First-principles data

In$_{0.1875}$Ga$_{0.8125}$As$_{0.125}$Sb$_{0.875}$/InAlAs (In content 25%) heterojunction on In$_{0.625}$Al$_{0.375}$As(001) by HSE06 + spin-orbit coupling => conduction band offset of In$_{0.25}$Al$_{0.75}$As with respect to In$_{0.1875}$Ga$_{0.8125}$As$_{0.125}$Sb$_{0.875}$ 0.133 eV, valence band offset of In$_{0.1875}$Ga$_{0.8125}$As$_{0.125}$Sb$_{0.875}$ with respect to In$_{0.25}$Al$_{0.75}$As 1.08 eV, calculated E$_{g}$(In$_{0.1875}$Ga$_{0.8125}$As$_{0.125}$Sb$_{0.875}$) 0.469 eV, calculated E$_{g}$(In$_{0.25}$Al$_{0.75}$As) 1.68 eV
ZnCdSe (Zn content 6.25%)/MgSe heterojunction on Zn$_{0.375}$Cd$_{0.625}$Se(001) by HSE06 + spin-orbit coupling => conduction band offset of MgSe with respect to Zn$_{0.0625}$Cd$_{0.9375}$Se 1.25 eV, valence band offset of Zn$_{0.0625}$Cd$_{0.9375}$Se with respect to MgSe 0.891 eV, calculated E$_{g}$(Zn$_{0.0625}$Cd$_{0.9375}$Se) 1.38 eV, calculated E$_{g}$(MgSe) 3.52 eV
In0.4375Ga0.5625P/ZnS0.25Te0.75 on GaAs0.75Sb0.25(110) by HSE06 + spin-orbit coupling (remark: this method failed a lab check: barrier for electrons) => conduction band offset of ZnS$_{0.25}$Te$_{0.75}$ with respect to In$_{0.4375}$Ga$_{0.5625}$P 0.591 eV
In$_{0.375}$Ga$_{0.625}$As$_{0.125}$Sb$_{0.875}$/AlAsSb (Sb content 68.75%) heterojunction on GaSb(001) by HSE06 + spin-orbit coupling => conduction band offset of AlAs$_{0.3125}$Sb$_{0.6875}$ with respect to In$_{0.375}$Ga$_{0.625}$As$_{0.125}$Sb$_{0.875}$ 0.502 eV, valence band offset of In$_{0.375}$Ga$_{0.625}$As$_{0.125}$Sb$_{0.875}$ with respect to AlAs$_{0.3125}$Sb$_{0.6875}$ 0.565 eV, calculated E$_{g}$(In$_{0.375}$Ga$_{0.625}$As$_{0.125}$Sb$_{0.875}$) 0.300 eV, calculated E$_{g}$(AlAs$_{0.3125}$Sb$_{0.6875}$) 1.37 eV
In0.5Ga0.5As/In0.9375Ga0.0625As0.625P0.375 on InP(001) by HSE06 + spin-orbit coupling => conduction band offset of In$_{0.9375}$Ga$_{0.0625}$As$_{0.625}$P$_{0.375}$ with respect to In$_{0.5}$Ga$_{0.5}$As -0.000587 eV, valence band offset of In$_{0.5}$Ga$_{0.5}$As with respect to In$_{0.9375}$Ga$_{0.0625}$As$_{0.625}$P$_{0.375}$ 0.0678 eV, calculated E$_{g}$(In$_{0.5}$Ga$_{0.5}$As) 0.652 eV, calculated E$_{g}$(In$_{0.9375}$Ga$_{0.0625}$As$_{0.625}$P$_{0.375}$) 0.719 eV
ZnTe/MgSe heterojunction on Zn$_{0.25}$Cd$_{0.75}$Se(001) by HSE06 + spin-orbit coupling => conduction band offset of MgSe with respect to ZnTe -0.356 eV, valence band offset of ZnTe with respect to MgSe 1.81 eV, calculated E$_{g}$(ZnTe) 2.01 eV, calculated E$_{g}$(MgSe) 3.47 eV
SiGe (Ge content 90.625%)/Si heterojunction on Si$_{0.25}$Ge$_{0.75}$(001) by HSE06 + spin-orbit coupling => conduction band offset of Si with respect to Si$_{0.09375}$Ge$_{0.90625}$ -0.737 eV, valence band offset of Si$_{0.09375}$Ge$_{0.90625}$ with respect to Si 0.558 eV, calculated E$_{g}$(Si$_{0.09375}$Ge$_{0.90625}$) 0.806 eV, calculated E$_{g}$(Si) 0.627 eV
ZnCdTe (Zn content 50%)/MgSeTe (Te content 75%) heterojunction on Zn$_{0.5}$Cd$_{0.5}$Te(001) by HSE06 + spin-orbit coupling => conduction band offset of MgSe$_{0.25}$Te$_{0.75}$ with respect to Zn$_{0.5}$Cd$_{0.5}$Te 0.481 eV, valence band offset of Zn$_{0.5}$Cd$_{0.5}$Te with respect to MgSe$_{0.25}$Te$_{0.75}$ 0.806 eV, calculated E$_{g}$(Zn$_{0.5}$Cd$_{0.5}$Te) 1.56 eV, calculated E$_{g}$(MgSe$_{0.25}$Te$_{0.75}$) 2.84 eV
InGaAs (In content 56.25%)/Al$_{0.3125}$Ga$_{0.6875}$P$_{0.125}$Sb$_{0.875}$ heterojunction on InP(001) by HSE06 + spin-orbit coupling => conduction band offset of Al$_{0.3125}$Ga$_{0.6875}$P$_{0.125}$Sb$_{0.875}$ with respect to In$_{0.5625}$Ga$_{0.4375}$As 0.954 eV, valence band offset of In$_{0.5625}$Ga$_{0.4375}$As with respect to Al$_{0.3125}$Ga$_{0.6875}$P$_{0.125}$Sb$_{0.875}$ -0.573 eV, calculated E$_{g}$(In$_{0.5625}$Ga$_{0.4375}$As) 0.601 eV, calculated E$_{g}$(Al$_{0.3125}$Ga$_{0.6875}$P$_{0.125}$Sb$_{0.875}$) 0.983 eV
SiGe (Ge content 62.5%)/GeSn (Sn content 12.5%) heterojunction on Si$_{0.25}$Ge$_{0.75}$(001) by HSE06 + spin-orbit coupling => conduction band offset of Ge$_{0.875}$Sn$_{0.125}$ with respect to Si$_{0.375}$Ge$_{0.625}$ 0.0655 eV, valence band offset of Si$_{0.375}$Ge$_{0.625}$ with respect to Ge$_{0.875}$Sn$_{0.125}$ -0.595 eV, calculated E$_{g}$(Si$_{0.375}$Ge$_{0.625}$) 0.869 eV
In$_{0.375}$Ga$_{0.625}$As$_{0.875}$Sb$_{0.125}$/In$_{0.0625}$Al$_{0.9375}$As$_{0.625}$Sb$_{0.375}$ heterojunction on InP(001) by HSE06 + spin-orbit coupling => conduction band offset of In$_{0.0625}$Al$_{0.9375}$As$_{0.625}$Sb$_{0.375}$ with respect to In$_{0.375}$Ga$_{0.625}$As$_{0.875}$Sb$_{0.125}$ 0.800 eV, valence band offset of In$_{0.375}$Ga$_{0.625}$As$_{0.875}$Sb$_{0.125}$ with respect to In$_{0.0625}$Al$_{0.9375}$As$_{0.625}$Sb$_{0.375}$ 0.251 eV, calculated E$_{g}$(In$_{0.375}$Ga$_{0.625}$As$_{0.875}$Sb$_{0.125}$) 0.502 eV, calculated E$_{g}$(In$_{0.0625}$Al$_{0.9375}$As$_{0.625}$Sb$_{0.375}$) 1.55 eV
Ge0.875Sn0.125/Si on Si0.875Sn0.125(001) by HSE06 + spin-orbit coupling => conduction band offset of Si with respect to Ge$_{0.875}$Sn$_{0.125}$ -0.586 eV, valence band offset of Ge$_{0.875}$Sn$_{0.125}$ with respect to Si 0.973 eV, calculated E$_{g}$(Si) 0.708 eV